Relaxed structures from a DFT study of the etch step (*CH2)(*O)2SiF + CH3F(g) → (*CH2)(*O)SiF2 + *OCH3 (CH3F breaking the Si-O back bond; CH2 in place of one of the site's O neighbours) on α-cristobalite SiO2(101) with 4.9 single silanols per nm²

They can include metastable forms, forms that only their symmetry keeps from distorting, and reference structures, such as a clean host or a free molecule. Many lattices were held, and may come from another functional. Learned potentials proposed many of the starting structures, and made any amorphous part.

A slab (2 C, 2 F, 20 H, 62 O and 32 Si atoms), relaxed in r2SCAN+rVV10 with the first 40 atoms held:
118
Lattice="12.8567 0 0 -2.0524 12.6918 0 0 0 25" pbc="T T F"
H 7.08 2.814 6
H 3.353 5.987 6
H -0.375 9.16 6
H 8.755 12.333 6
H 1.73 0.184 6.474
H 10.859 3.357 6.474
H 7.132 6.53 6.474
H 3.405 9.703 6.474
O 5.86 1.102 7.332
O 2.133 4.275 7.332
O 11.262 7.448 7.332
O 7.535 10.621 7.332
Si 6.589 2.542 7.355
Si 2.862 5.715 7.355
Si -0.866 8.888 7.355
Si 8.264 12.061 7.355
Si 2.254 0.295 7.843
O 9.267 0.518 7.774
Si 11.383 3.467 7.843
O 5.539 3.691 7.774
Si 7.656 6.64 7.843
O 1.812 6.864 7.774
Si 3.929 9.813 7.843
O 10.941 10.037 7.774
O 0 2.816 7.898
O 9.129 5.989 7.898
O 5.402 9.162 7.898
O 1.675 12.335 7.898
Si 5.232 0.017 8.345
O 2.383 1.84 8.29
Si 1.505 3.19 8.345
O 11.512 5.013 8.29
Si 10.634 6.363 8.345
O 7.785 8.186 8.29
Si 6.907 9.536 8.345
O 4.058 11.358 8.29
O 7.806 2.577 8.414
O 4.078 5.75 8.414
O 0.351 8.923 8.414
O 9.481 12.096 8.414
Si 5.378 4.894 8.849
Si 9.1 1.715 8.862
O 10.408 2.669 8.867
O 6.681 5.849 8.866
Si 1.649 8.065 8.852
O 2.955 9.019 8.867
Si 10.778 11.238 8.855
O -0.773 12.191 8.867
O 5.226 0.634 9.84
O 1.569 3.86 9.807
O 10.681 7.014 9.818
O 6.943 10.163 9.828
O 1.444 7.49 10.348
O 8.866 1.164 10.369
O 5.191 4.324 10.35
O 10.565 10.673 10.354
O 0.195 2.162 11.225
O 9.184 5.397 11.237
Si 4.566 0.383 11.291
Si 0.934 3.601 11.26
Si 10.019 6.786 11.262
O 5.5 8.487 11.258
Si 6.275 9.91 11.267
O 1.743 11.65 11.285
O -0.121 4.778 11.59
O 9.023 8.012 11.587
O 5.246 11.112 11.581
O 3.567 1.599 11.651
O 10.954 0.742 11.917
Si 9.46 1.367 11.874
Si 5.712 4.501 11.872
Si 1.952 7.667 11.875
Si 11.078 10.854 11.882
O 7.188 3.87 12.064
O 3.43 7.036 12.052
O -0.328 10.172 12.059
O 9.612 2.957 12.215
Si 12.473 1.109 12.315
Si 8.725 4.297 12.334
O 5.829 6.062 12.294
O 2.075 9.227 12.289
O -1.616 12.412 12.28
O 5.738 0.37 12.412
O 2.095 3.637 12.38
O 11.177 6.751 12.388
Si 4.964 7.424 12.364
O 7.427 9.945 12.403
Si 1.196 10.587 12.391
Si -0.355 5.889 12.75
Si 3.392 2.753 12.786
O 4.698 3.705 12.842
O 0.926 6.87 12.84
Si 8.765 9.1 12.76
Si 4.976 12.167 12.783
O 10.024 10.105 12.86
C 8.468 0.519 13.192
H 7.131 12.589 13.746
O -0.193 1.716 13.814
O 8.987 4.885 13.837
H 8.113 1.277 13.9
O 5.218 8.033 13.857
O 1.253 11.225 13.877
H -0.382 2.65 13.972
H 8.698 5.788 14.023
F 4.555 11.234 14.023
H 4.775 8.858 14.086
O -0.599 5.117 14.163
O 8.518 8.311 14.164
H 2.087 11.554 14.229
O 3.21 2.127 14.266
H 2.384 1.662 14.44
H 11.336 5.108 14.452
H 7.596 8.309 14.454
H 6.46 2.815 14.75
F 6.139 0.923 15.412
C 6.124 2.302 15.654
H 5.101 2.598 15.885
H 6.797 2.508 16.488

A slab (2 C, 2 F, 20 H, 62 O and 32 Si atoms), relaxed in r2SCAN+rVV10 with the first 40 atoms held:
118
Lattice="12.8567 0 0 -2.0524 12.6918 0 0 0 25" pbc="T T F"
H 7.08 2.814 6
H 3.353 5.987 6
H -0.375 9.16 6
H 8.755 12.333 6
H 1.73 0.184 6.474
H 10.859 3.357 6.474
H 7.132 6.53 6.474
H 3.405 9.703 6.474
O 5.86 1.102 7.332
O 2.133 4.275 7.332
O 11.262 7.448 7.332
O 7.535 10.621 7.332
Si 6.589 2.542 7.355
Si 2.862 5.715 7.355
Si -0.866 8.888 7.355
Si 8.264 12.061 7.355
Si 2.254 0.295 7.843
O 9.267 0.518 7.774
Si 11.383 3.467 7.843
O 5.539 3.691 7.774
Si 7.656 6.64 7.843
O 1.812 6.864 7.774
Si 3.929 9.813 7.843
O 10.941 10.037 7.774
O 0 2.816 7.898
O 9.129 5.989 7.898
O 5.402 9.162 7.898
O 1.675 12.335 7.898
Si 5.232 0.017 8.345
O 2.383 1.84 8.29
Si 1.505 3.19 8.345
O 11.512 5.013 8.29
Si 10.634 6.363 8.345
O 7.785 8.186 8.29
Si 6.907 9.536 8.345
O 4.058 11.358 8.29
O 7.806 2.577 8.414
O 4.078 5.75 8.414
O 0.351 8.923 8.414
O 9.481 12.096 8.414
Si 5.38 4.895 8.847
Si 1.648 8.066 8.844
Si 9.099 1.709 8.872
O 10.407 2.665 8.869
O 6.682 5.85 8.865
O 2.954 9.019 8.87
Si 10.78 11.239 8.853
O -0.771 12.192 8.867
O 1.547 3.879 9.788
O 10.705 6.982 9.831
O 6.869 10.235 9.792
O 5.257 0.628 9.865
O 5.205 4.325 10.348
O 1.427 7.472 10.327
O 8.879 1.138 10.381
O 10.592 10.669 10.353
O 0.231 2.091 11.18
Si 0.9 3.563 11.217
O 9.304 5.261 11.226
O 5.737 8.369 11.232
Si 10.112 6.664 11.292
Si 6.456 9.814 11.281
Si 4.677 0.438 11.367
O 1.983 11.645 11.42
O -0.187 4.693 11.579
O 3.573 1.583 11.731
O 9.091 7.821 11.714
Si 2.036 7.59 11.818
Si -1.648 10.817 11.846
O 10.989 0.672 11.902
Si 9.491 1.292 11.884
Si 5.738 4.479 11.867
O 3.534 6.983 11.856
O -0.159 10.209 11.902
O 7.204 3.807 12.038
O 5.458 10.885 11.974
O 7.781 9.936 12.178
Si 12.508 1.054 12.291
O 9.641 2.876 12.258
O 2.072 3.691 12.304
Si 8.75 4.215 12.335
O 5.91 6.017 12.333
Si 5.037 7.373 12.311
O 2.178 9.134 12.286
O -1.563 12.37 12.3
O 11.284 6.699 12.406
Si 1.341 10.523 12.395
O 5.856 0.583 12.503
Si -0.267 5.815 12.75
Si 3.334 2.812 12.784
O 4.655 3.752 12.82
O 1.061 6.739 12.794
Si 8.966 9.03 12.772
O 10.29 9.95 12.853
C 8.543 0.571 13.315
Si 5.728 11.591 13.404
H 7.809 1.346 13.534
C 5.495 1.036 13.827
O -0.167 1.726 13.77
O 8.966 4.833 13.83
O 5.102 8.029 13.795
H 5.513 2.122 13.868
H 12.385 2.634 13.9
O 1.315 11.029 13.935
H 8.554 5.682 14.034
H 4.464 8.715 14.016
H 9.284 0.621 14.127
H 4.517 0.665 14.126
O -0.476 5.059 14.179
O 8.598 8.386 14.213
F 4.378 11.279 14.224
O 2.979 2.317 14.286
H 2.04 2.146 14.434
F 6.71 10.76 14.365
H 2.165 11.091 14.382
H 11.488 5.13 14.536
H 6.219 0.678 14.55
H 7.927 8.856 14.721

A slab (2 C, 2 F, 20 H, 62 O and 32 Si atoms), relaxed in r2SCAN+rVV10 with the first 40 atoms held:
118
Lattice="12.8567 0 0 -2.0524 12.6918 0 0 0 25" pbc="T T F"
H 7.08 2.814 6
H 3.353 5.987 6
H -0.375 9.16 6
H 8.755 12.333 6
H 1.73 0.184 6.474
H 10.859 3.357 6.474
H 7.132 6.53 6.474
H 3.405 9.703 6.474
O 5.86 1.102 7.332
O 2.133 4.275 7.332
O 11.262 7.448 7.332
O 7.535 10.621 7.332
Si 6.589 2.542 7.355
Si 2.862 5.715 7.355
Si -0.866 8.888 7.355
Si 8.264 12.061 7.355
Si 2.254 0.295 7.843
O 9.267 0.518 7.774
Si 11.383 3.467 7.843
O 5.539 3.691 7.774
Si 7.656 6.64 7.843
O 1.812 6.864 7.774
Si 3.929 9.813 7.843
O 10.941 10.037 7.774
O 0 2.816 7.898
O 9.129 5.989 7.898
O 5.402 9.162 7.898
O 1.675 12.335 7.898
Si 5.232 0.017 8.345
O 2.383 1.84 8.29
Si 1.505 3.19 8.345
O 11.512 5.013 8.29
Si 10.634 6.363 8.345
O 7.785 8.186 8.29
Si 6.907 9.536 8.345
O 4.058 11.358 8.29
O 7.806 2.577 8.414
O 4.078 5.75 8.414
O 0.351 8.923 8.414
O 9.481 12.096 8.414
Si 10.776 11.238 8.849
Si 9.103 1.716 8.86
O 10.408 2.672 8.865
Si 5.378 4.889 8.853
O 6.678 5.849 8.865
Si 1.651 8.066 8.856
O 2.955 9.021 8.867
O -0.773 12.188 8.867
O 5.254 0.638 9.831
O 1.561 3.867 9.808
O 10.677 7.032 9.811
O 6.901 10.163 9.834
O 5.202 4.283 10.342
O 10.528 10.673 10.341
O 8.904 1.152 10.367
O 1.467 7.513 10.367
O 0.183 2.166 11.205
O 9.128 5.443 11.191
Si 9.981 6.816 11.242
O 1.697 11.684 11.239
Si 4.554 0.397 11.26
Si 0.91 3.61 11.254
O 5.48 8.522 11.319
Si 6.249 9.946 11.291
O 3.548 1.625 11.561
O -0.142 4.79 11.589
O 9.003 8.053 11.573
O 5.233 11.158 11.624
Si 9.458 1.432 11.876
Si 5.686 4.493 11.875
Si 1.925 7.713 11.91
Si 11.051 10.868 11.859
O 10.942 0.798 12.038
O -0.358 10.176 12.011
O 9.628 3.035 12.113
O 7.172 3.901 12.126
O 5.771 6.063 12.225
O 3.393 7.101 12.169
O -1.614 12.429 12.237
Si 12.486 1.133 12.329
Si 8.712 4.348 12.314
O 2.016 9.274 12.331
O 5.692 0.406 12.41
O 2.068 3.653 12.386
O 11.133 6.768 12.379
Si 4.951 7.442 12.415
O 7.424 10.003 12.404
Si 1.152 10.642 12.357
Si 3.356 2.731 12.731
Si -0.399 5.908 12.734
O 4.658 3.687 12.835
O 0.866 6.912 12.844
Si 8.744 9.136 12.751
Si 4.957 12.241 12.8
O 10.006 10.143 12.862
C 8.395 0.678 13.187
H 7.951 1.493 13.774
O -0.169 1.817 13.799
O 8.948 4.992 13.795
O 1.28 11.424 13.774
H 9.079 0.149 13.863
O 5.159 8.012 13.918
H 0.736 1.781 14.144
O 2.991 1.973 14.128
H 9.865 4.971 14.111
O -0.758 5.173 14.145
O 8.397 8.377 14.148
F 4.601 11.422 14.119
H 3.301 1.06 14.216
H 6.069 8.177 14.202
H -0.404 4.285 14.278
H 8.758 7.493 14.284
H 1.292 10.878 14.58
H 3.348 9.487 14.946
H 2.404 7.966 15.078
C 2.689 8.893 15.575
F 1.506 9.638 15.807
H 3.145 8.692 16.543

A slab (2 C, 2 F, 20 H, 62 O and 32 Si atoms), relaxed in r2SCAN+rVV10 with the first 40 atoms held:
118
Lattice="12.8567 0 0 -2.0524 12.6918 0 0 0 25" pbc="T T F"
H 7.08 2.814 6
H 3.353 5.987 6
H -0.375 9.16 6
H 8.755 12.333 6
H 1.73 0.184 6.474
H 10.859 3.357 6.474
H 7.132 6.53 6.474
H 3.405 9.703 6.474
O 5.86 1.102 7.332
O 2.133 4.275 7.332
O 11.262 7.448 7.332
O 7.535 10.621 7.332
Si 6.589 2.542 7.355
Si 2.862 5.715 7.355
Si -0.866 8.888 7.355
Si 8.264 12.061 7.355
Si 2.254 0.295 7.843
O 9.267 0.518 7.774
Si 11.383 3.467 7.843
O 5.539 3.691 7.774
Si 7.656 6.64 7.843
O 1.812 6.864 7.774
Si 3.929 9.813 7.843
O 10.941 10.037 7.774
O 0 2.816 7.898
O 9.129 5.989 7.898
O 5.402 9.162 7.898
O 1.675 12.335 7.898
Si 5.232 0.017 8.345
O 2.383 1.84 8.29
Si 1.505 3.19 8.345
O 11.512 5.013 8.29
Si 10.634 6.363 8.345
O 7.785 8.186 8.29
Si 6.907 9.536 8.345
O 4.058 11.358 8.29
O 7.806 2.577 8.414
O 4.078 5.75 8.414
O 0.351 8.923 8.414
O 9.481 12.096 8.414
Si 10.778 11.239 8.846
Si 9.103 1.714 8.861
O 10.408 2.671 8.866
Si 5.377 4.892 8.857
O 6.68 5.848 8.866
Si 1.647 8.067 8.851
O 2.956 9.017 8.868
O -0.772 12.19 8.866
O 5.261 0.624 9.839
O 1.572 3.869 9.805
O 10.654 7.022 9.819
O 6.942 10.142 9.84
O 10.547 10.67 10.337
O 8.903 1.138 10.364
O 5.185 4.324 10.36
O 1.417 7.516 10.353
O 0.191 2.148 11.171
Si 0.92 3.589 11.246
O 9.142 5.425 11.233
O 1.734 11.633 11.239
Si 4.579 0.354 11.271
Si 9.989 6.803 11.269
O 5.488 8.488 11.297
Si 6.29 9.898 11.288
O 3.568 1.57 11.593
O -0.138 4.755 11.593
O 9.016 8.038 11.628
O 5.268 11.113 11.598
Si 11.079 10.873 11.849
Si 9.466 1.403 11.873
Si 5.676 4.49 11.897
Si 1.918 7.674 11.882
O 10.958 0.778 12.015
O 3.39 7.038 12.039
O -0.338 10.161 12.009
O 9.613 3.003 12.123
O 7.159 3.883 12.1
O -1.573 12.435 12.217
Si 12.5 1.122 12.303
Si 8.698 4.318 12.334
O 5.751 6.047 12.332
O 2.035 9.224 12.35
O 5.721 0.342 12.421
O 2.076 3.611 12.378
O 11.163 6.746 12.379
Si 4.919 7.428 12.389
O 7.424 9.928 12.44
Si 1.177 10.6 12.36
Si 3.361 2.694 12.743
Si -0.385 5.873 12.739
O 4.658 3.654 12.842
O 0.889 6.87 12.841
Si 8.796 9.135 12.806
Si 4.993 12.178 12.785
O 10.019 10.188 12.852
C 8.424 0.615 13.189
H 9.124 0.08 13.843
H 7.986 1.419 13.795
O -0.166 1.821 13.769
O 8.859 4.915 13.835
O 1.318 11.381 13.777
O 5.095 8.029 13.89
H 5.005 8.979 14.025
H 0.734 1.782 14.127
O 2.987 1.955 14.146
F 4.654 11.282 14.073
H 3.297 1.044 14.246
H -0.447 4.219 14.243
O -0.708 5.146 14.16
H 9.758 5.07 14.154
O 8.711 8.468 14.274
H 8.081 7.755 14.414
H 1.325 10.845 14.587
H 2.732 8.439 15.066
H 1.11 7.752 15.409
C 1.909 8.391 15.78
F 1.388 9.693 15.942
H 2.263 8.057 16.755

A slab (2 C, 2 F, 20 H, 62 O and 32 Si atoms), relaxed in r2SCAN+rVV10 with the first 40 atoms held:
118
Lattice="12.8567 0 0 -2.0524 12.6918 0 0 0 25" pbc="T T F"
H 7.08 2.814 6
H 3.353 5.987 6
H -0.375 9.16 6
H 8.755 12.333 6
H 1.73 0.184 6.474
H 10.859 3.357 6.474
H 7.132 6.53 6.474
H 3.405 9.703 6.474
O 5.86 1.102 7.332
O 2.133 4.275 7.332
O 11.262 7.448 7.332
O 7.535 10.621 7.332
Si 6.589 2.542 7.355
Si 2.862 5.715 7.355
Si -0.866 8.888 7.355
Si 8.264 12.061 7.355
Si 2.254 0.295 7.843
O 9.267 0.518 7.774
Si 11.383 3.467 7.843
O 5.539 3.691 7.774
Si 7.656 6.64 7.843
O 1.812 6.864 7.774
Si 3.929 9.813 7.843
O 10.941 10.037 7.774
O 0 2.816 7.898
O 9.129 5.989 7.898
O 5.402 9.162 7.898
O 1.675 12.335 7.898
Si 5.232 0.017 8.345
O 2.383 1.84 8.29
Si 1.505 3.19 8.345
O 11.512 5.013 8.29
Si 10.634 6.363 8.345
O 7.785 8.186 8.29
Si 6.907 9.536 8.345
O 4.058 11.358 8.29
O 7.806 2.577 8.414
O 4.078 5.75 8.414
O 0.351 8.923 8.414
O 9.481 12.096 8.414
Si 5.379 4.894 8.85
Si 1.649 8.065 8.85
Si 10.777 11.239 8.846
Si 9.103 1.713 8.861
O 10.407 2.671 8.865
O 6.68 5.85 8.866
O 2.954 9.019 8.868
O -0.772 12.189 8.866
O 5.232 0.628 9.842
O 1.573 3.869 9.805
O 10.654 7.021 9.82
O 6.942 10.164 9.829
O 5.201 4.318 10.35
O 1.436 7.491 10.345
O 10.548 10.658 10.333
O 8.91 1.124 10.361
O 0.211 2.142 11.18
Si 0.926 3.59 11.249
Si 4.585 0.384 11.3
O 9.182 5.424 11.272
Si 10.013 6.811 11.283
O 5.505 8.504 11.276
Si 6.296 9.919 11.28
O 1.738 11.663 11.296
O -0.136 4.753 11.595
O 9.032 8.038 11.642
O 5.266 11.121 11.604
O 3.591 1.607 11.652
Si -1.755 10.852 11.839
Si 9.493 1.38 11.863
Si 5.721 4.507 11.871
Si 1.955 7.653 11.869
O 10.985 0.752 11.991
O 3.434 7.028 12.025
O -0.317 10.131 11.981
O 9.644 2.981 12.104
O 7.189 3.867 12.084
O -1.543 12.413 12.2
Si 12.526 1.098 12.296
Si 8.73 4.291 12.337
O 5.827 6.067 12.283
O 2.072 9.21 12.306
O 5.757 0.375 12.414
O 2.079 3.628 12.382
O 11.201 6.773 12.379
Si 4.964 7.427 12.363
O 7.448 9.961 12.412
Si 1.193 10.569 12.357
Si -0.36 5.879 12.741
Si 3.388 2.763 12.773
O 4.689 3.724 12.839
O 0.932 6.853 12.836
Si 8.8 9.151 12.803
Si 5.005 12.19 12.794
O 10.053 10.168 12.858
C 8.467 0.591 13.19
H 9.169 0.026 13.815
H 8.057 1.386 13.826
O -0.15 1.773 13.773
O 1.314 11.279 13.813
O 8.864 4.824 13.865
O 5.183 8.009 13.868
H 4.87 8.901 14.063
F 4.649 11.298 14.079
H 0.738 1.705 14.155
O 3.045 2.14 14.232
H 9.751 5.043 14.182
O -0.708 5.156 14.158
H -0.399 4.248 14.269
O 8.653 8.503 14.276
H 7.831 8.036 14.461
H 1.239 10.733 14.598
H 3.768 1.662 14.664
H 6.876 3.328 14.916
F 5.681 1.703 15.192
C 6.119 2.972 15.616
H 5.261 3.643 15.618
H 6.536 2.862 16.618

A slab (2 C, 2 F, 20 H, 62 O and 32 Si atoms), relaxed in r2SCAN+rVV10 with the first 40 atoms held:
118
Lattice="12.8567 0 0 -2.0524 12.6918 0 0 0 25" pbc="T T F"
H 7.08 2.814 6
H 3.353 5.987 6
H -0.375 9.16 6
H 8.755 12.333 6
H 1.73 0.184 6.474
H 10.859 3.357 6.474
H 7.132 6.53 6.474
H 3.405 9.703 6.474
O 5.86 1.102 7.332
O 2.133 4.275 7.332
O 11.262 7.448 7.332
O 7.535 10.621 7.332
Si 6.589 2.542 7.355
Si 2.862 5.715 7.355
Si -0.866 8.888 7.355
Si 8.264 12.061 7.355
Si 2.254 0.295 7.843
O 9.267 0.518 7.774
Si 11.383 3.467 7.843
O 5.539 3.691 7.774
Si 7.656 6.64 7.843
O 1.812 6.864 7.774
Si 3.929 9.813 7.843
O 10.941 10.037 7.774
O 0 2.816 7.898
O 9.129 5.989 7.898
O 5.402 9.162 7.898
O 1.675 12.335 7.898
Si 5.232 0.017 8.345
O 2.383 1.84 8.29
Si 1.505 3.19 8.345
O 11.512 5.013 8.29
Si 10.634 6.363 8.345
O 7.785 8.186 8.29
Si 6.907 9.536 8.345
O 4.058 11.358 8.29
O 7.806 2.577 8.414
O 4.078 5.75 8.414
O 0.351 8.923 8.414
O 9.481 12.096 8.414
Si 5.379 4.895 8.849
Si 1.651 8.066 8.849
Si 9.101 1.715 8.86
O 10.408 2.668 8.868
O 6.681 5.85 8.866
O 2.955 9.021 8.865
Si 10.777 11.235 8.85
O -0.776 12.193 8.868
O 5.234 0.642 9.837
O 1.519 3.85 9.817
O 10.689 7.024 9.812
O 6.952 10.179 9.82
O 1.464 7.489 10.345
O 10.564 10.638 10.337
O 8.88 1.146 10.364
O 5.198 4.327 10.351
O 9.237 5.397 11.25
O 5.536 8.491 11.246
Si 4.571 0.405 11.289
O 0.221 2.19 11.346
Si 0.94 3.639 11.307
Si 10.05 6.798 11.268
Si 6.298 9.92 11.262
O 1.722 11.688 11.278
O 9.028 8.006 11.59
O 5.257 11.11 11.586
O 3.596 1.636 11.652
O -0.105 4.813 11.668
O 10.969 0.705 11.922
Si 9.48 1.352 11.865
Si 5.752 4.507 11.861
Si 1.994 7.698 11.86
Si 11.103 10.815 11.853
O 7.228 3.873 12.031
O 3.466 7.052 12.041
O -0.302 10.134 12.019
O 9.643 2.94 12.187
O 2.138 9.267 12.235
O -1.584 12.379 12.222
Si 12.488 1.063 12.331
Si 8.766 4.284 12.326
O 5.867 6.069 12.279
O 5.742 0.367 12.411
O 2.16 3.707 12.36
O 11.211 6.799 12.385
Si 5.002 7.429 12.352
O 7.457 9.964 12.391
Si 1.21 10.591 12.364
Si 3.427 2.796 12.782
Si -0.315 5.965 12.802
O 0.965 6.949 12.847
Si 8.782 9.101 12.758
Si 4.983 12.169 12.782
O 4.758 3.712 12.852
O 10.055 10.093 12.857
C 8.476 0.524 13.189
O -0.206 1.668 13.84
O 9.018 4.833 13.842
O 5.264 8.038 13.845
H 7.126 12.592 13.756
H 8.116 1.291 13.883
O 1.235 11.201 13.863
H 8.798 5.751 14.041
F 4.567 11.246 14.032
H 4.824 8.867 14.07
O 8.521 8.342 14.175
H 2.051 11.567 14.218
O 3.204 2.172 14.26
O -0.496 5.348 14.283
H 7.586 8.282 14.414
H 2.301 1.898 14.455
H 11.52 4.912 14.459
H 12.39 1.105 14.573
H 6.33 2.891 14.762
F 6.18 0.981 15.431
C 6.112 2.355 15.688
H 5.102 2.591 16.018
H 6.849 2.594 16.458

A slab (2 C, 2 F, 20 H, 62 O and 32 Si atoms), relaxed in r2SCAN+rVV10 with the first 40 atoms held:
118
Lattice="12.8567 0 0 -2.0524 12.6918 0 0 0 25" pbc="T T F"
H 7.08 2.814 6
H 3.353 5.987 6
H -0.375 9.16 6
H 8.755 12.333 6
H 1.73 0.184 6.474
H 10.859 3.357 6.474
H 7.132 6.53 6.474
H 3.405 9.703 6.474
O 5.86 1.102 7.332
O 2.133 4.275 7.332
O 11.262 7.448 7.332
O 7.535 10.621 7.332
Si 6.589 2.542 7.355
Si 2.862 5.715 7.355
Si -0.866 8.888 7.355
Si 8.264 12.061 7.355
Si 2.254 0.295 7.843
O 9.267 0.518 7.774
Si 11.383 3.467 7.843
O 5.539 3.691 7.774
Si 7.656 6.64 7.843
O 1.812 6.864 7.774
Si 3.929 9.813 7.843
O 10.941 10.037 7.774
O 0 2.816 7.898
O 9.129 5.989 7.898
O 5.402 9.162 7.898
O 1.675 12.335 7.898
Si 5.232 0.017 8.345
O 2.383 1.84 8.29
Si 1.505 3.19 8.345
O 11.512 5.013 8.29
Si 10.634 6.363 8.345
O 7.785 8.186 8.29
Si 6.907 9.536 8.345
O 4.058 11.358 8.29
O 7.806 2.577 8.414
O 4.078 5.75 8.414
O 0.351 8.923 8.414
O 9.481 12.096 8.414
Si 5.375 4.889 8.842
Si 10.776 11.24 8.848
Si 9.101 1.715 8.865
O 10.408 2.669 8.864
O 6.677 5.846 8.866
Si 1.653 8.063 8.856
O 2.954 9.023 8.869
O -0.768 12.184 8.869
O 5.271 0.63 9.845
O 1.566 3.878 9.8
O 10.706 7.03 9.81
O 6.876 10.161 9.837
O 5.148 4.246 10.302
O 10.53 10.684 10.344
O 8.901 1.168 10.38
O 1.485 7.482 10.357
O 0.221 2.125 11.165
Si 0.901 3.589 11.231
O 9.166 5.413 11.153
Si 10.021 6.784 11.242
Si 4.637 0.483 11.314
Si 6.307 9.835 11.307
O 5.688 8.338 11.366
O 3.46 1.583 11.522
O 1.959 11.69 11.465
O -0.187 4.731 11.564
O 9.042 8.015 11.582
O 5.149 10.894 11.73
Si 5.697 4.383 11.814
Si -1.758 10.871 11.846
Si 9.484 1.439 11.876
O 7.201 3.792 11.921
Si 1.964 7.634 11.899
O -0.274 10.246 11.918
O 10.967 0.793 11.997
O 3.463 7.073 12.115
O 9.669 3.034 12.151
O 5.828 5.918 12.242
Si 12.503 1.127 12.308
Si 8.695 4.318 12.253
O -1.6 12.421 12.27
O 5.741 0.839 12.447
O 2.048 3.655 12.374
O 11.169 6.736 12.384
Si 5.034 7.301 12.431
O 1.991 9.183 12.359
O 7.521 9.999 12.376
Si 1.222 10.599 12.404
Si 3.316 2.704 12.693
Si -0.381 5.841 12.73
O 4.655 3.602 12.772
O 0.923 6.798 12.818
Si 8.817 9.11 12.752
O 10.11 10.084 12.861
C 4.581 10.621 13.02
H 4.116 9.642 13.051
H 6.553 12.268 13.071
C 8.516 0.654 13.231
H 3.806 11.349 13.221
Si 6.79 1.051 13.654
O 8.809 5.008 13.73
O -0.167 1.849 13.764
H 5.336 10.67 13.811
O 1.265 11.275 13.891
O 5.205 7.786 13.968
H 9.109 0.88 14.131
H 0.736 1.814 14.118
O 2.937 1.988 14.11
O -0.723 5.105 14.141
H -0.422 4.193 14.237
H 9.666 4.889 14.161
H 8.782 7.45 14.25
O 8.475 8.361 14.157
H 3.351 1.144 14.323
F 6.715 2.513 14.255
H 6.109 7.907 14.285
H 1.04 10.726 14.647
F 6.271 0.179 14.88

A slab (2 C, 2 F, 20 H, 62 O and 32 Si atoms), relaxed in r2SCAN+rVV10 with the first 40 atoms held:
118
Lattice="12.8567 0 0 -2.0524 12.6918 0 0 0 25" pbc="T T F"
H 7.08 2.814 6
H 3.353 5.987 6
H -0.375 9.16 6
H 8.755 12.333 6
H 1.73 0.184 6.474
H 10.859 3.357 6.474
H 7.132 6.53 6.474
H 3.405 9.703 6.474
O 5.86 1.102 7.332
O 2.133 4.275 7.332
O 11.262 7.448 7.332
O 7.535 10.621 7.332
Si 6.589 2.542 7.355
Si 2.862 5.715 7.355
Si -0.866 8.888 7.355
Si 8.264 12.061 7.355
Si 2.254 0.295 7.843
O 9.267 0.518 7.774
Si 11.383 3.467 7.843
O 5.539 3.691 7.774
Si 7.656 6.64 7.843
O 1.812 6.864 7.774
Si 3.929 9.813 7.843
O 10.941 10.037 7.774
O 0 2.816 7.898
O 9.129 5.989 7.898
O 5.402 9.162 7.898
O 1.675 12.335 7.898
Si 5.232 0.017 8.345
O 2.383 1.84 8.29
Si 1.505 3.19 8.345
O 11.512 5.013 8.29
Si 10.634 6.363 8.345
O 7.785 8.186 8.29
Si 6.907 9.536 8.345
O 4.058 11.358 8.29
O 7.806 2.577 8.414
O 4.078 5.75 8.414
O 0.351 8.923 8.414
O 9.481 12.096 8.414
Si 5.378 4.891 8.837
Si 10.776 11.24 8.848
Si 9.099 1.714 8.864
O 10.408 2.666 8.864
O 6.678 5.848 8.866
Si 1.653 8.063 8.859
O 2.954 9.023 8.867
O -0.768 12.185 8.869
O 5.264 0.632 9.843
O 1.574 3.854 9.814
O 10.705 7.032 9.809
O 6.882 10.176 9.83
O 5.172 4.239 10.298
O 10.522 10.696 10.347
O 8.877 1.156 10.371
O 1.494 7.477 10.359
O 0.205 2.107 11.173
Si 0.91 3.56 11.245
O 9.197 5.403 11.168
Si 10.038 6.782 11.249
Si 4.652 0.476 11.32
Si 6.32 9.858 11.304
O 5.693 8.366 11.355
O 3.473 1.577 11.546
O 1.979 11.688 11.49
O -0.166 4.712 11.581
O 9.051 8.002 11.602
O 5.171 10.918 11.74
Si 5.736 4.406 11.8
Si -1.737 10.861 11.84
O 10.953 0.737 11.942
Si 9.48 1.414 11.86
O 7.227 3.793 11.937
Si 1.983 7.632 11.9
O -0.25 10.252 11.861
O 9.696 3.008 12.122
O 3.486 7.07 12.105
O 5.872 5.947 12.199
Si 12.475 1.095 12.294
Si 8.733 4.298 12.258
O -1.591 12.411 12.293
O 5.779 0.847 12.423
O 2.045 3.591 12.405
O 11.2 6.739 12.378
Si 5.056 7.315 12.415
O 2.004 9.178 12.357
O 7.544 10.012 12.363
Si 1.228 10.588 12.424
Si 3.372 2.712 12.699
Si -0.358 5.838 12.733
O 4.674 3.658 12.765
O 0.955 6.777 12.819
Si 8.83 9.118 12.753
O 10.138 10.069 12.858
H 4.129 9.643 13.035
C 4.593 10.622 13.022
H 6.576 12.278 13.134
H 3.814 11.343 13.229
C 8.529 0.669 13.252
Si 6.794 1.049 13.656
O 8.862 4.948 13.749
O -0.266 1.823 13.758
H 5.342 10.662 13.82
O 5.237 7.779 13.957
O 1.213 11.1 13.961
H 9.125 0.936 14.139
O 3.186 1.932 14.129
H 9.746 4.888 14.139
O -0.719 5.104 14.143
H 1.161 12.046 14.133
H 0.55 1.65 14.242
H -0.437 4.184 14.225
O 8.456 8.401 14.167
F 6.675 2.506 14.271
H 8.852 7.541 14.344
H 6.144 7.915 14.262
F 6.267 0.169 14.873
H 3.697 2.262 14.873
